{"formula": "gas-phase dissociative ionization e⁻ + GaF3(PMe3) → GaF3⁺ + PMe3 + 2 e⁻", "xc": "PBE0-D3(BJ)//ωB97X-D3(BJ)", "remark": "not checked against measurements", "thermodynamic threshold (T = 0 K) [eV]": 15.42}
{"formula": "bixbyite indium oxide", "sg": "Ia-3", "case": "Cr replacing In, charge 0, spin 3/2, on the In site with 6 O at a mean 2.18 Å, about S6 symmetry, nucleus: In with 6 O at 2.13 to 2.23 Å, 3.31 Å from the atom with the most spin, mean of 6 alike", "xc": "PBEsol on HSE06 geometries", "¹¹⁵In nuclear quadrupole coupling constant [MHz]": 120, "spin-up minus spin-down electron count in the atom's Voronoi cell [electrons]": 0.010}
{"formula": "free pair of neutral calcium and tin atoms", "case": "lowest electronic state found, positive when Sn carries the partial positive charge", "xc": "scalar-relativistic r²SCAN", "μ(R = 0.6 Å) [D]": -3.76, "μ(R = 0.7 Å) [D]": -2.35, "μ(R = 0.8 Å) [D]": -1.79, "μ(R = 0.9 Å) [D]": -2.00, "μ(R = 1 Å) [D]": -4.85, "μ(R = 1.1 Å) [D]": -5.52}
{"formula": "solid Zr(thd)3(NO3)", "case": "P-1 molecular crystal, 2 f.u. per primitive unit cell, hypothetical packing using the Hf analogue as template, disorder reduced to one ordered configuration", "xc": "rev-vdW-DF2", "density [g/cm^3]": 1.243}
{"formula": "SiHF* dissociation to SiF* + H* on the NiSi(111) surface exposing both Ni and Si", "xc": "r²SCAN+rVV10//rev-vdW-DF2", "remark": "not checked against measurements", "surface reaction energy ΔE, each adsorbate in its own cell [eV]": -0.99}
{"formula": "N vacancy near the interface of pseudomorphic Al0.25Ga0.75N on GaN(0001)", "case": "depth 6.2 Å in GaN, interface 2 = N-polar (000-1) GaN meeting Al0.25Ga0.75N, 4 Ga nearest neighbours", "xc": "TASK", "remark": "one site in one model; the same calculation in HSE06 missed its lab check", "effective U for charge state +2 [eV]": -0.17, "effective U for charge state +1 [eV]": 2.81, "effective U for charge state 0 [eV]": 0.04}
{"formula": "ZrBr3 adsorbed on Si-terminated ZrSi2(021) (axes c < a < b)", "xc": "detailed balance with unit sticking on RPBE//rev-vdW-DF2", "remark": "the same calculation in rev-vdW-DF2 missed its lab check on binding energies", "log10(k_des/s⁻¹) at 200 °C": -2.6, "log10(k_des/s⁻¹) at 300 °C": 1.0, "log10(k_des/s⁻¹) at 400 °C": 3.5}
{"formula": "the gas-phase reaction Ru(cyclo[CHCHCHCHN])(EtCp) + SiH(NH2)3 → RuH(cyclo[CHCHCHCHN]) + Si(NH2)3(cyclo[C(CH2CH3)CHCHCHCH])", "case": "second reactant: a molecular model of a hydride on nitride; surface modeled: silicon nitride", "xc": "PW6B95-D3(BJ)//ωB97X-D3(BJ)", "remark": "not checked against measurements; the saddle lies below the separated products; another of the model's groups binds in the highest saddle, which may lie too low", "H(TS) − H(separated reactants) at 298 K on the singlet (S = 0) surface [kJ mol⁻¹]": 204.3}
{"formula": "an antiparallel bilayer of PtS2 in AbC AcB stacking", "case": "under a vertical pressure of 2 GPa, sites lettered from the bottom, anions in capitals", "xc": "rev-vdW-DF2", "remark": "not checked against measurements", "potential step (top vacuum minus bottom vacuum) [mV]": 137.0, "wavenumber of the rigid-layer shear mode [cm^-1]": 25.9, "interlayer breathing frequency ωLB in the rigid-layer model [cm^-1]": 41.9, "interlayer electrostatic potential difference (top minus bottom, averaged over each layer's atoms) [mV]": 125.9}
{"formula": "Langmuir–Hinshelwood step H2O* + I* → HI* + OH* on the Si-terminated (10-11) plane of hexagonal-phase MoSi2", "xc": "r²SCAN+rVV10//rev-vdW-DF2", "remark": "not checked against measurements; the surface itself rearranges", "surface reaction energy ΔE, each adsorbate in its own cell [eV]": 0.57}
{"formula": "gas-phase dissociative ionization e⁻ + disilazane → NSi2H6⁺ (rearranged) + H + 2 e⁻", "xc": "ωB97M-V//ωB97X-D3(BJ)", "remark": "not checked against measurements", "thermodynamic threshold (T = 0 K) [eV]": 10.40}
{"formula": "a-WO3 with 4.1 OH/nm² (W native oxide model)", "case": "reaction O-[C3H9Si]* + Hf(NMe2)4 → O-Hf(NMe2)3* + [C3H9Si]NMe2 (Hf(NMe2)4 = tetrakis(dimethylamido)hafnium) at a full inhibitor layer of (dimethylamino)trimethylsilane (bound by SiMe3(NMe2) + H* → SiC3H9* + C2H7N; 2.7 per nm²), cell footprint 1.46 nm²", "xc": "optB88-vdW//r²SCAN+rVV10", "remark": "not checked against measurements; a surface atom is drawn up, over an unknown barrier; one patch of a glass that a learned potential made", "ΔE_rxn (separated reactants → adsorbed products) [eV]": 0.20, "overall energy change of reaction from isolated reactants to isolated products [eV]": 0.41}
{"formula": "acid dissociation [BF2(OH)2]⁻ ⇌ [BOF2(OH)]²⁻ + H⁺ in aqueous solution", "xc": "ωB97M-V/SMD//B3LYP-D4 with 12 explicit outer waters plus a DLPNO-CCSD(T) correction found without them", "remark": "the same calculation in ωB97M-V/SMD missed its lab check; the method's mean absolute error on like measurements is 1.9 log units", "pKa value at 25 °C": 18.9}
{"formula": "gaseous SiI2", "case": "10 Pa in 100 Pa N2", "xc": "unimolecular rate theory on PBE0-D3(BJ)", "remark": "the same calculation in ωB97M-V missed its lab check on main-group rates", "upper bound on the total one-step unimolecular decomposition rate constant, as log10(k/s⁻¹), at 100 °C": -27.9, "upper bound on the total one-step unimolecular decomposition rate constant, as log10(k/s⁻¹), at 200 °C": -20.0, "upper bound on the total one-step unimolecular decomposition rate constant, as log10(k/s⁻¹), at 300 °C": -14.9, "upper bound on the total one-step unimolecular decomposition rate constant, as log10(k/s⁻¹), at 400 °C": -11.4}
{"formula": "CO2/a-Al2O3 with 7.2 surface OH groups per nm²", "case": "coverage 0.90 per nm², reacted: CHO3 (with OH from the surface, on Al)", "xc": "ωB97M-V//r²SCAN+rVV10", "remark": "not checked against measurements; one small patch, and a learned potential made the glass; the surface is metastable, as it has a lower form; other products may be lower", "energy of reactive adsorption from the gas phase, negative for exothermic adsorption [eV]": -0.67}
{"formula": "gaseous MoCp2(NH2)2", "case": "name: diamidobis(cyclopentadienyl)molybdenum", "xc": "ωB97M-V//ωB97X-D3(BJ)", "remark": "not checked against measurements; a ground state's spin is unsure", "adiabatic electron affinity Eea [eV]": 0.52}
{"formula": "Ti(CH3CH(CH3)O)(NH2)* + H* → Ti(NH2)* + CH3CH(CH3)OH* on the N/Ti-terminated TiN(100) surface", "xc": "optB88-vdW//rev-vdW-DF2", "remark": "the same calculation in rev-vdW-DF2 missed its lab check", "activation energy relative to the separately adsorbed reactants [eV]": 2.47}
{"formula": "am-SiO2 with a surface OH concentration of 4.1 per nm²", "case": "Si atom (in Cl4Si2; bonded to Cl and Si, and to 2 O of the surface) of the adsorbed product of the step O-H* + O-Si(SiCl3)Cl2* → (O)2Si(SiCl3)Cl* + HCl (earlier: Si2Cl6 binds at O-H and loses Cl as HCl; SiCl3 = trichlorosilyl), at a coverage of 0.69/nm²", "xc": "PBEsol ΔSCF on r²SCAN+rVV10 geometries", "remark": "its lab check passed, but had no case like this; one small patch, and a learned potential made the glass; the surface is metastable, as it has a lower form; the product may have lower forms", "Si 2p3/2 XPS peak position on a binding-energy scale zeroed at the adsorbate-free surface's vacuum level and calibrated with one measured line [eV]": 108.36, "Si 2p3/2 chemical shift referenced to the substrate's own Si 2p3/2 line [eV]": -0.23}
{"formula": "pristine RuAl(110)", "case": "Ge atom (in GeH2; bonded to 2 H, and to 2 Ru of the surface) of reacted GeH4 (split into GeH2 (on Ru) and 2 × H (on Ru)), at a coverage of 1.00/nm²", "xc": "r²SCAN ΔSCF on r²SCAN+rVV10 geometries", "remark": "its lab check passed, but had no case like this; a 3p hole stands in for the 3d one; other products may be lower", "Ge 3d5/2 binding energy (referenced to the Fermi level, calibrated to one measured line) [eV]": 28.47}
{"formula": "cubic rhodium", "sg": "Fm-3m", "case": "compressed along the [100] axis, cell otherwise free to relax", "xc": "r²SCAN", "remark": "past the first instability in r2SCAN", "relative volume change at 12% compressive strain [%]": -2.2, "relative volume change at 13% compressive strain [%]": -2.0, "relative volume change at 14% compressive strain [%]": -1.6}
{"formula": "free pair of neutral beryllium and carbon atoms", "case": "lowest-energy electronic solution found, classical scattering integral over the repulsive part of the pair potential, energy as ECM", "xc": "scalar-relativistic MP2", "remark": "not checked against measurements", "σm at 100 eV [Å²]": 0.906, "σm at 300 eV [Å²]": 0.384, "σm at 1000 eV [Å²]": 0.130, "σm at 3000 eV [Å²]": 0.0365}
{"formula": "AlH(CH3)I* → AlH(CH3)* + I* on the Al-terminated θ-CuAl2(001) surface", "xc": "rev-vdW-DF2", "remark": "this method puts whole depositions too far uphill", "surface reaction energy ΔE, each adsorbate in its own cell [eV]": 0.06}
{"formula": "amorphous SiC:H dielectric whose H atomic fraction is 42% (represented by Si40C44H60)", "case": "reaction Si-C + H2O → Si-OH + H-C of one molecule with one Si-C bond, at one 1.92 Å bond picked for a low transition state, with the attacked Si bonded to 1 H and 3 C, and the leaving C to 4 Si at angles of 82°, 110° and 130° to the bond, before the molecule comes", "xc": "r²SCAN+rVV10", "remark": "the glass is a bond-switching model", "Bader effective charge of the Si being attacked [e]": 2.71, "Bader charge on the leaving C atom [e]": -2.68}
{"formula": "Au adatom on a free-standing 1T-SnS2 monolayer containing a single top-layer S vacancy", "case": "in its adsorbed configuration, reached from the upper face", "xc": "r²SCAN+rVV10", "remark": "the spin state depends on the k-mesh", "local magnetic moment on the Au atom from Hirshfeld partitioning [μ_B]": 0.04, "total magnetization [μ_B]": 1}